Calculated properties

- Mo2N (dimolybdenum nitride) (I41/amd, no. 141), randomly placed O atoms on N sites, N-site fraction 36%, overall site fraction 12.0/100: LDA on PBEsol geometries (remark: the perfect host distorts too; even the perfect host changes shape in PBEsol, so it may not keep this structure; a cell changed shape, which a film might not allow) DOS at E_F 0.68 states/(eV atom)
- TiN (titanium mononitride) (Fm-3m, no. 225), randomly placed Ti vacancies, Ti-site fraction 24%, overall site fraction 12.0/100: r²SCAN on PBEsol geometries DOS at E_F 0.10 states/(eV atom)